Calculated properties

monoclinic TaWMo2S8 [Pm, no. 6], neutral point defect V_S (site 4 of 8), pure-element reservoirs, 24-atom supercell by PET-OMAD-S (machine-learned potential) (remark: doubtful: it includes the strain energy of another functional's geometry) → energy of formation 3.39 eV
hexagonal MoSi2C3 [P6_3mc, no. 186], neutral point defect V_C (next to 4 Si), pure-element reservoirs, 48-atom supercell by PET-MAD-S 1.6 (machine-learned potential) → energy of formation 2.98 eV